gas-phase reaction SiCl2(NMe3) → SiCl2 + NMe3
functional: a collision-limit estimate on CCSD(T)//PBE0-D3(BJ)
remark: not checked against measurements
upper-limit estimate of log10(k∞ / s⁻¹) at T = 200 °C: 5.8
upper-limit estimate of log10(k∞ / s⁻¹) at T = 300 °C: 8.0
upper-limit estimate of log10(k∞ / s⁻¹) at T = 400 °C: 9.5

gaseous PbOF, name: fluorooxolead
functional: ωB97M-V//ωB97X-D3(BJ)
remark: not checked against measurements; a ground state's spin is unsure
adiabatic ionisation energy: 9.78 eV

gas-phase dissociative electron attachment e⁻ + Si(iBu)F2 → Si(iBu)F + F⁻
functional: B2GP-PLYP-D3(BJ)//ωB97X-D3(BJ)
remark: not checked against measurements
thermodynamic threshold (T = 0 K): 1.85 eV

methylated amorphous SiO2 as a model for SiOCH, with 2.8 Si–CH3 nm⁻² and 1.4 OH nm⁻², reaction O-H* + Ru(PhEt)(Et-chd) → O-Ru(PhEt)(Et-chd·H)* (Ru(PhEt)(Et-chd) = (1-ethyl-1,4-cyclohexadiene)(ethylbenzene)ruthenium), 1.45 nm² supercell
functional: rev-vdW-DF2//r2SCAN+rVV10
remark: r2SCAN+rVV10 missed its lab check on barriers; a lower path may exist; one patch of a glass that a learned potential made; the slab may have a lower form
energy barrier with respect to the adsorbed state: 1.30 eV
saddle-point energy relative to the isolated reactants: 0.51 eV

In-Zn-O in the amorphous phase (In:Zn at. ratio 5:1), In atom (bonded to 5 O and 1 H; to 6 O without the defect; 2.01 Å from the defect) at an O vacancy holding two H (charge 0; as two H on metals; the missing O was bonded to 3 In; nearest metals In at 2.0 Å, In at 2.1 Å, In at 2.3 Å, In at 2.8 Å and In at 3.3 Å)
functional: LAK on r2SCAN geometries
remark: such values missed their lab check, which had only other elements; a learned potential made the glass
¹¹⁵In NQCC (C_Q): -143 MHz

a-Si3N4 with an areal density of 4.3 per nm² for NH2 and 4.3 per nm² for NH, reaction Mo(CO)6 → Mo(CO)5* + CO at a full inhibitor layer of CF3COOH (bound by CF3COOH + NH2* → C2O2F3* + NH3; 3.4 per nm²), less one molecule per cell,, 10 Pa gas pressure, 1.16 nm² cell
functional: transition-state theory on rev-vdW-DF2//r2SCAN+rVV10
remark: not checked against measurements; its edge-sharing tetrahedra may be unusually reactive; one patch of a glass that a learned potential made; the slab has a lower form; with estimated vibrations
log10 of the rate constant from the adsorbed state in s⁻¹ at 250 °C: -2.6

diamond cubic Si (space group Fd-3m), Sb–Cl defect pair (Sb_Si–Cl_i), charge 0, atom: Cl with 1 Si at 2.08 Å and 1 Sb at 2.69 Å, part of the defect
functional: PBEsol ΔSCF on r2SCAN geometries
remark: such values missed their lab check, which had only other elements; one k-point can split like atoms by about 0.3 eV
Cl 2p core-level binding energy shift relative to interstitial Cl in charge state +1: -1.35 eV

the aqueous conversion of [Ru(P2O7)(H2O)4]⁻ (octahedral, doublet, ligand bound by 2 phosphoryl O) to [Ru(HP2O7)(OH)(H2O)3]⁻ (octahedral, doublet, ligand bound by 2 phosphoryl O, protonated at phosphoryl O), balanced by liquid water; ligand, in any protonation state: pyrophosphate
functional: ωB97M-V/SMD//B3LYP-D4 with 12 explicit outer waters and a learned potential's vibrations
remark: not checked against measurements; unsure by about 10 kJ/mol
standard Gibbs energy change at 25 °C: 25.0 kJ/mol

amorphous InGaZnO_x (In/Ga/Zn molar ratio 1/3/6), In atom (bonded to 6 O; 3.67 Å from the defect) at interstitial H (charge -1; as H on metal; nearest metals Zn at 1.7 Å, Zn at 1.7 Å, Zn at 2.9 Å, Ga at 3.0 Å and Zn at 3.3 Å)
functional: r2SCAN
remark: not checked against measurements; a learned potential made the glass; usually not the lowest form at this charge; includes a lasting rearrangement of the glass; without the cell's charged background, about 0.2 eV higher per unit of positive charge; with the core hole its sign may differ
In 1s binding energy shift without final-state effects, relative to the In average in the defect-free film: -0.15 eV
ΔEB(In 1s, initial state) with respect to the same site in the defect-free cell: 0.01 eV

ZnF2(110), reaction ZnH* + F* + SiH4(g) → ZnH2* + SiH3F(g) at a top Zn atom (originally bonded to 5 F), 1.65 nm² cell
functional: rev-vdW-DF2//r2SCAN+rVV10
remark: not checked against measurements; a state may be metastable
ligand uptake energy (negative = exothermic): 0.14 eV

gaseous NbH3⁻, quartet, anion of: niobium trihydride
functional: B2GP-PLYP-D3(BJ)//ωB97X-D3(BJ)
remark: the doublet is spin-contaminated, so the true gap may differ much
change in electronic energy from quartet to doublet: 0.49 eV

monoclinic HfO2, N–N defect pair (N_O–N_O), charge +1, spin 1/2, on the O site with 3 Hf at a mean 2.08 Å and the O site with 3 Hf at a mean 2.08 Å, about C1 symmetry, nucleus: Hf with 6 O at 2.05 to 2.25 Å and 1 N at 2.19 Å, 2.19 Å from the atom with the most spin
functional: PBEsol on HSE06 geometries
site spin magnetisation (Voronoi-cell integration): 0.010 electrons

a free-standing (011) film of 8 cation layers cut from polar orthorhombic (Pca21) ZrO2, polar axis c, with 1 × (F⁻ added on the positive face and H⁺ added on the negative face) per 38 Å² cell
functional: r2SCAN+rVV10
remark: not checked against measurements
surface stress component parallel to the 5.27 Å lattice vector (positive = tensile): -0.14 N/m
τ⊥ (surface stress normal to the 5.27 Å cell edge, tension positive): 3.70 N/m
surface shear stress magnitude along the 5.27 Å cell vector: 0.08 N/m

one gallium atom on an unsupported 1H-MoSe2 monolayer with a pair of selenium vacancies stacked directly above one another in the two faces
functional: r2SCAN+rVV10
remark: not checked against measurements
barrier to cross the sheet from its landing position: 2.01 eV

gaseous SbH2(NMe2)⁻, doublet, anion of: (dimethylamido)dihydridoantimony
functional: ωB97X-D3(BJ)
remark: the ion is at best metastable
smallest antimony–hydrogen internuclear separation (central atom to ligand): 1.718 Å
center-to-ligand d_max(Sb–H): 1.817 Å
r(Sb-N): 2.289 Å
bond angle ∠(H–Sb–H): 85 °
smallest hydrogen–antimony–nitrogen angle: 81 °
largest hydrogen–antimony–nitrogen bond angle: 139 °

bare TiN(100) surface, reaction toluidine → C7H8N* + H* (by C-H scission, with the H going to the surface's N; toluidine = p-toluidine), 1.16 nm² supercell
functional: rev-vdW-DF2//r2SCAN+rVV10
remark: not checked against measurements
reaction energy from the separated reactants to the adsorbed products: -0.19 eV

O-deficient site (V_O) with added N close to the a-SiO2/a-InGaZnO4 interface, depth in a-InGaZnO4 = 2.2 Å, relative to interface 1
functional: HISS
remark: one site in one model; a metastable level in HSE06; a nearby site is lower; a lower state of another sort isn't counted; includes a wider rearrangement of the stack; the same calculation in HSE06 missed its lab check
+3/+2 trap level above the valence band edge of amorphous InGaZnO4: 1.58 eV

zinc-blende AlAs (space group F-43m), Sn on Al's site, charge +1, no free-carrier scattering
functional: HSE06 (partly with r2SCAN force constants) + T-matrix and Boltzmann transport
remark: the same calculation in r2SCAN missed its lab check on dopants that give free carriers; the defect's scattering is probably a little low
κL at 300 K with 1 × 10¹⁷ defects/cm³: 99.7 W m⁻¹ K⁻¹
κL at 300 K with 1 × 10¹⁸ defects/cm³: 96.7 W m⁻¹ K⁻¹
κL at 300 K with 1 × 10¹⁹ defects/cm³: 78.5 W m⁻¹ K⁻¹
κph (T = 300 K, N_def = 1 × 10²⁰ cm⁻³): 39.6 W m⁻¹ K⁻¹
lattice thermal conductivity at 300 K for a defect concentration of 1 × 10²¹ cm⁻³: 14.3 W m⁻¹ K⁻¹

In-Ga-O in the amorphous phase (In:Ga at. ratio 1:5), Ga atom (neighbours O at 1.88, 1.90, 1.98 and 2.01 Å; H at 1.67 Å; nearest metal Ga at 2.95 Å; 1.67 Å from the defect) at an O vacancy holding one H (charge -1; as H on metal; the missing O was bonded to 1 In and 3 Ga; nearest metals Ga at 1.5 Å, Ga at 2.1 Å, Ga at 2.1 Å, In at 2.3 Å and In at 3.5 Å)
functional: HSE06 on r2SCAN geometries
remark: such values missed their lab check; a learned potential made the glass; metals trap two of the electrons, and in HSE06 such forms are almost never as stable as charge +1
⁷¹Ga QCC (C_Q): 17.3 MHz
electric field gradient asymmetry parameter: 0.22

gaseous YCl(OMe), name: chloro(methoxo)yttrium
functional: ωB97M-V//ωB97X-D3(BJ)
remark: not checked against measurements
adiabatic ionisation energy: 5.93 eV

elementary step W(CH3)3* + * → W(CH3)2* + CH3* on W(110)
functional: harmonic transition-state theory on optB88-vdW//rev-vdW-DF2
remark: the same calculation in rev-vdW-DF2 missed its lab check on barriers
log10(kf/s⁻¹) at 200 °C: 10.8
log10(kf/s⁻¹) at 300 °C: 11.1
log10(kf/s⁻¹) at 400 °C: 11.4
log10 of the backward rate constant in site⁻¹ s⁻¹ at 300 °C and unit coverages: 4.0

the aqueous cleavage of the Si-Ge bond of SiF3-GeH3 (a cluster model of SiGe) by HF, 3 further explicit waters, etchant at 1 mol/L, associative path
functional: DLPNO-CCSD(T)/CBS//B3LYP-D4 plus ωB97M-V/SMD solvation
remark: this method missed its lab check; the change with temperature is unreliable; a lower path may exist; ωB97M-V's barriers for Ge and SiGe are far above those from measured etch rates
common logarithm of the transition-state theory (TST) rate per bond per second in 1 molar etchant at 80 °C: -2.2

MoO2Cl2 adsorbed on hydroxylated hexagonal La2O3(0001) with 10.0 OH per nm², adsorbed without dissociation, 0.83/nm²
functional: r2SCAN+rVV10
remark: partly dissociated, with a bond stretched by over 18%; one of several forms of this termination; the surface is metastable, as it has a lower form; a bond of the surface opens
shortest bond length between an Cl atom of the adsorbate and an La atom of the surface: 3.10 Å
shortest bond length between an O atom of the adsorbate and an La atom of the surface: 2.70 Å
shortest bond length between an Mo atom of the adsorbate and an O atom of the surface: 1.86 Å
shortest donor-H-to-acceptor distance in O-H···Cl hydrogen bonds from the surface: 2.18 Å
largest change in Mo-Cl bond length on adsorption: 0.431 Å
largest change in Mo-O bond length on adsorption: 0.059 Å

amorphous In-Ga-Zn oxide (In:Ga:Zn = 2:2:1), In atom (bonded to 6 O at 2.15 to 2.48 Å), defect-free, quenched sample 7
functional: LAK on r2SCAN geometries
remark: such values missed their lab check, which had only other elements; a learned potential made the glass; the sign means little, as η is near 1
¹¹⁵In NQCC (C_Q): -176 MHz

CaF2 (space group Fm-3m), interstitial Cl
functional: r2SCAN with HSE06 band edges
remark: a lower state may be missing
highest stable defect charge state: 1 e
lowest stable charge state q: -1 e

amorphous In-Zn oxide (In:Zn = 1:2), In atom (neighbours O at 2.18, 2.21, 2.24 and 2.36 Å; H at 2.04 Å; nearest metal Zn at 2.98 Å; 2.04 Å from the defect) with the most spin in its sphere at an O vacancy holding one H (charge 0; as H on metal; the missing O was bonded to 1 In and 2 Zn; nearest metals Zn at 1.8 Å, Zn at 2.0 Å, In at 2.1 Å, In at 3.2 Å and Zn at 3.3 Å)
functional: HSE06 on r2SCAN geometries
remark: a learned potential made the glass; it may ionize in a larger cell; this form is never the stable one in HSE06
s-orbital spin population in the atom's PAW sphere: 0.092 electrons
p contribution to the atom's net spin in its projector augmented-wave (PAW) sphere: 0.040 electrons
on-site d spin population (PAW sphere): 0.008 electrons

the reaction SiH4* → SiH3* + H* on Si-terminated C54-TiSi2(111) precovered with 17.6 Ti per nm², 1.36 nm² cell
functional: harmonic transition-state theory on optB88-vdW//rev-vdW-DF2
remark: the same calculation in rev-vdW-DF2 missed its lab check on clean surfaces' barriers; the program warned about an electronic state; the saddle is mainly another motion than the bond's breaking
log10 of the reactive sticking coefficient at 300 °C: 0.0

reaction O2* → 2 O* on N-terminated ε-TaN(10-11)
functional: RPBE//rev-vdW-DF2
remark: probably too high; it probably has a faster way to split; no saddle, as the path falls straight to the products; a reactant or product has no intact minimum
top of the proposed energy profile, with the gas-phase reactant as the zero of energy: -3.96 eV

InGaZnO4 (amorphous, low density, 4.75 g/cm³), O atom (bonded to 2 In, 1 Ga and 1 Zn; 2.59 Å from the defect) at an O vacancy holding one H (charge +1; as H on metal; the missing O was bonded to 2 Ga and 1 Zn; nearest metals Zn at 2.0 Å, Ga at 2.5 Å, Ga at 3.3 Å, In at 3.6 Å and In at 3.7 Å)
functional: r2SCAN
remark: not checked against measurements; a learned potential made the glass; includes a lasting rearrangement of the glass; without the cell's charged background, about 0.2 eV higher per unit of positive charge; with the core hole its sign may differ
O 1s binding energy shift without final-state effects, relative to the O average in the defect-free film: 0.21 eV
ΔEB(O 1s, initial state) with respect to the same site in the defect-free cell: 0.04 eV

a-WO3 surface (4.1 OH nm⁻²) representing the native oxide of tungsten, reaction Ru(tmm)(CO)3 → Ru(tmm)(CO)2* + CO (Ru(tmm)(CO)3 = tricarbonyl(trimethylenemethane)ruthenium) at a full inhibitor layer of trimethoxy(propyl)silane (bound by Si(nPr)(OMe)3 + H* → SiC5H13O2* + CH4O; 2.0 per nm²), less one molecule per cell,, 10 Pa gas pressure, 1.46 nm² cell
functional: transition-state theory on optB88-vdW//r2SCAN+rVV10
remark: not checked against measurements; a structure isn't fully relaxed; from a constrained structure, not a true saddle; one patch of a glass that a learned potential made; with estimated vibrations
common logarithm of the net per-site reaction rate in s⁻¹ at 150 °C, competition from other reactions ignored: -14.1
common logarithm of the net per-site reaction rate in s⁻¹ at 250 °C, competition from other reactions ignored: -11.6
common logarithm of the net per-site reaction rate in s⁻¹ at 350 °C, competition from other reactions ignored: -9.8

anatase TiO2 with 2 Gd for Ti and 1 O vacancy in 12 formula units, lowest arrangement found, stress-free, space group P1
functional: DD-PBE0 on r2SCAN+rVV10 geometries
remark: not checked against measurements; the anatase cell is partly reconstructed; 4f levels left out
computed band gap: 4.20 eV

one Y atom on free-standing monolayer 1T-PtSe2 with one Pt vacancy, at the transition state for passing through
functional: r2SCAN+rVV10
vertical displacement from the sheet midplane, upward positive: -0.53 Å
Bader charge on the Y atom: 1.85 e
atomic moment of yttrium by Hirshfeld analysis: 0.04 μ_B
net spin magnetization: 1 μ_B
nearest-neighbor Y–Pt distance: 2.65 Å
nearest-neighbor Y–Se distance: 2.76 Å